Computed values

The (110) face of cubic MgRhSb [F$\bar{4}$3m, cubic] (10.9 Å thin film) was studied in PBEsol, where its work function φ equals 4.23 eV.
The (10-10) surface of YNiIn [P-62m] (6.4 Å film) was studied in PET-OMat-S (machine-learned potential), where its γ$_{surf}$ equals 1.23 J m⁻².
Within r²SCAN, the (010) face of orthorhombic Ni$_5$Ge [Cmmm, orthorhombic] (20.7 Å thin film) is found to have a computed E$_g$ of 0.00 eV.
The (10-10) surface of Hf2Ni4ZnAl [P-3m1] (7.0 Å film) was studied in PET-OMat-S (machine-learned potential), where its γ$_{surf}$ equals 2.32 J m⁻².
The (110) surface of CaBiO2I [Cmcm] (5.2 Å film) was studied in HSE06, where its EA equals 1.65 eV.
The V$_\text{In}^{×}$ defect (4-fold site) in tetragonal BaIrPdIn$_2$ [P4/nmm, tetragonal] (relative to the pure elements, supercell of 30 atoms) was studied in r²SCAN, where its formation energy equals 2.53 eV.
Within HSEsol, the (100) face of tetragonal FeRhCu$_2$ [I$\bar{4}$m2, tetragonal] (7.3 Å thin film) is found to have a work function φ of 4.45 eV.
Within BEEF-vdW, a neutral In-on-La antisite in La6In2C [Fm-3m] (36-atom cell) is found to have a D(E) averaged from about 0.4 eV below to about 0.4 eV above E$_F$ of 1.080 states/eV per atom.
cubic YScPt$_2$ [Fm$\bar{3}$m, cubic] was studied in HSEsol, where its D(E) averaged from about 0.2 eV below to about 0.2 eV above E$_F$ equals 0.464 states/eV per atom and its average electron speed at the Fermi level equals 9.108 10⁵ m/s.
Within HSE06, trigonal AlIn$_5$Sb$_6$ [P31m, trigonal] is found to have a computed E$_g$ of 0.62 eV.
Within BLYP, the (100) face of tetragonal IrPd$_2$Zn$_5$ [I4/mmm, tetragonal] (7.8 Å thin film) is found to have a work function φ of 3.81 eV.
tetragonal Cr$_4$Fe$_5$ [I4/mmm, tetragonal] was studied in PBEsol, where its lowest optical phonon frequency at Γ (imaginary shown as negative) equals 145.8 cm^-1.
Within OFR2, the Sn$_\text{Al}$ defect in tetragonal ZrRhAl$_2$ [P4/mmm, tetragonal] (1 in every 16 substituted) is found to have a D(E) averaged from about 0.4 eV below to about 0.4 eV above E$_F$ of 0.560 states/eV per atom.
The (11$\bar{2}$0) face of trigonal KCaBiI$_6$ [P312, trigonal] (15.8 Å thin film) was studied in r²SCAN, where its EA equals 4.08 eV.
The (010) face of orthorhombic Sc$_6$Zn$_5$Sn [Cmmm, orthorhombic] (14.2 Å thin film) was studied in r²SCAN, where its computed E$_g$ equals 0.00 eV.
The In$_\text{Mg}$ defect in monoclinic Mg$_2$TeO$_5$ [C2/c, monoclinic] (doped with 8.33% indium) was studied in HSE06, where its computed width of the largest electronic gap close to E$_F$ equals 3.681 eV and its computed gap between the highest occupied and lowest unoccupied levels equals 0.000 eV.
Within PET-OMat-S+D3(BJ) (machine-learned potential), the V$_\text{Al}^{×}$ defect in monoclinic AlB$_6$N$_7$ [C2, monoclinic] (relative to the pure elements, supercell of 56 atoms) is found to have a formation energy of 6.95 eV.
Within HSE06, monoclinic AuSbTe [C2/m, monoclinic] (remark: doubtful: it relaxed to a cell whose proportions differ from the given one's by over 8%) is found to have a D(E) averaged from about 0.4 eV below to about 0.4 eV above E$_F$ of 0.205 states/eV per atom.
Within MACE-MPA-0 (machine-learned potential), the Co$_\text{Zn}^{×}$ defect in rhombohedral Mg$_2$CoZn$_3$ [R$\bar{3}$m, rhombohedral] (relative to the pure elements, supercell of 24 atoms) is found to have a formation energy of 0.21 eV.
Within r2SCAN+SOC, hexagonal CaPtP [P6$_3$/mmc, hexagonal] is found to have a D(E) averaged from about 0.2 eV below to about 0.2 eV above E$_F$ of 0.473 states/eV per atom.
Within r²SCAN, monoclinic PdSe$_2$O$_5$ [C2/c, monoclinic] is found to have a computed width of the largest electronic gap close to E$_F$ of 1.245 eV and a computed gap between the highest occupied and lowest unoccupied levels of 1.245 eV.
Within PBEsol, the Re$_\text{Al}$ defect in Cr3Si-type triniobium aluminide (1 in every 8 substituted) is found to have a D(E) averaged from about 0.4 eV below to about 0.4 eV above E$_F$ of 1.112 states/eV per atom.
rhombohedral Ba$_2$SrV$_2$O$_8$ [R$\bar{3}$m, rhombohedral] was studied in MS0 (remark: doubtful: it includes the strain energy of another functional's geometry), where its enthalpy of formation equals -3.05 eV/atom.
Within LDA, the (11$\bar{2}$0) face of rhombohedral B$_2$PSb [R3m, rhombohedral] (5.2 Å thin film) (remark: doubtful: it includes the strain energy of another functional's geometry) is found to have a γ$_{surf}$ of 1.51 J m⁻².